InGaZnO4 [#10], pair made of O-site F and interstitial F, Ga and Zn ordered in rows, charge 0, on the O site with 2 Ga at 1.89 to 1.90 Å and 2 Zn at 1.99 to 2.34 Å, atom: Ga with 4 O at 1.89 to 2.11 Å and 2 F at 1.90 to 1.98 Å, 1.9 Å from the defect / HSE06 ΔSCF on r2SCAN geometries (remark: such values missed their lab check, which had only other elements) / Ga 2p core-level shift (CLS) referenced to the ideal bulk crystal: -0.01 eV